| Compound | Symmetry | System | Functional | Calculated electronic band gap [eV] |
|---|---|---|---|---|
| InCdSbSe | R3m | lattice fixed to that of CdGaSbSe | hybrid DFT (HSE06) | 0.54 |
| CSi7 | P-4m2 | - | DFT (r2SCAN) | 0.00 |
| HgAgCsSe2 | I-4m2 | - | r²SCAN0 | 1.93 |
| InGeGaTe3 | Fmm2 | - | DFT-PBEsol | 0.00 |
| HgPb3STe3 | Amm2 | - | WC | 0.46 |
| NbLi3O4 | I4/mmm | biaxial ε∥ = -0.75%, (110) plane | DFT (LDA) | 1.06 |
| Sb4O4TeS | Cmmm | - | DFT (r2SCAN) | 0.00 |
| Sn2Si2Ge | R3m | -2.4% uniaxial strain along [0001], other dimensions held | OFR2 | 0.00 |